First-principles data

- Ga2MgRh4Y [P4/mmm, tetragonal]: DFT-r2SCAN formation energy -0.8 eV/atom
- Ag3Se3Y [R-3, rhombohedral]: DFT-r2SCAN formation energy -0.9 eV/atom
- cubic Laves phase EuIr2: DFT-r2SCAN formation energy -0.6 eV/atom
- K2BaUSe4 [P2/m]: r2SCAN+rVV10 formation energy -1.8 eV/atom
- ordered Mg0.5Zn1.5Pd [C2/m, monoclinic]: DFT-r2SCAN formation energy -0.5 eV/atom
- Al5CoTa [P4/mmm, tetragonal]: DFT-r2SCAN formation energy -0.3 eV/atom
- Bi6MoO18Ti3 [P1, triclinic]: DFT-r2SCAN formation energy -2.1 eV/atom
- GaIr4La2Sn3 [P-4m2, tetragonal]: DFT-r2SCAN formation energy -0.7 eV/atom
- PaRb2S4Sc [P2/m, monoclinic]: r2SCAN+rVV10 formation energy -1.9 eV/atom
- ErZn2 [Imma, orthorhombic]: DFT-r2SCAN formation energy -0.5 eV/atom
- Rb3AlS3 [C2/m]: r2SCAN+rVV10 formation energy -1.5 eV/atom
- Ca3In4Pd4 [Immm, orthorhombic]: DFT-r2SCAN formation energy -0.7 eV/atom
- Br5CGd2Y2 [C2/m, monoclinic]: r2SCAN+rVV10 formation energy -1.7 eV/atom
- Pd3ScZr2 [P4/mmm, tetragonal]: DFT-r2SCAN formation energy -0.7 eV/atom
- Bi2Pd7 [P42/mnm, tetragonal]: DFT-r2SCAN formation energy -0.2 eV/atom
- F6Li2MnV [R3, rhombohedral]: r2SCAN+U formation energy -3.0 eV/atom
- mercury(II) selenide [Pmmn, orthorhombic]: r2SCAN+rVV10 formation energy -0.2 eV/atom; vs observed: HgSe (F-43m): formation enthalpy -59.5 kJ/mol, or -0.308 eV/atom (298 K)
- BiGe3Sc8Te4 [R-3m, rhombohedral]: DFT-r2SCAN formation energy -1.2 eV/atom
- Au2Bi2Sr3 [C2/m, monoclinic]: r2SCAN+rVV10 formation energy -0.9 eV/atom
- BrF4Li [C2/c, monoclinic]: DFT-r2SCAN formation energy -1.7 eV/atom
- MnNiTa [Imma, orthorhombic]: DFT-r2SCAN formation energy -0.2 eV/atom
- BeCu2GeS4 [I-42m, tetragonal]: DFT-r2SCAN formation energy -0.6 eV/atom
- darapskite (Na3(NO3)(SO4)·H2O): r2SCAN+rVV10 formation energy -1.5 eV/atom
- Ag3S8Zr3 [R-3m, rhombohedral]: DFT-r2SCAN formation energy -1.2 eV/atom
- Hf3Ir5 [Cmmm, orthorhombic]: DFT-r2SCAN formation energy -0.9 eV/atom
- In3Mg4 [I4/mmm, tetragonal]: DFT-r2SCAN formation energy -0.1 eV/atom
- BrGeTe [C2/m, monoclinic]: r2SCAN+rVV10 formation energy -0.3 eV/atom
- Cs2Pt3S6U [Fmmm, orthorhombic]: r2SCAN+rVV10 formation energy -1.2 eV/atom
- Ti3Ga2Sn [Cmmm]: DFT-r2SCAN formation energy -0.4 eV/atom
- C2H6F3NOSi [P21/c, monoclinic]: r2SCAN+rVV10 formation energy -1.1 eV/atom
- C4H5N2SCl [Cmcm, orthorhombic]: r2SCAN+rVV10 formation energy -0.2 eV/atom
- BaGaGe [P-6m2, hexagonal]: DFT-r2SCAN formation energy -0.6 eV/atom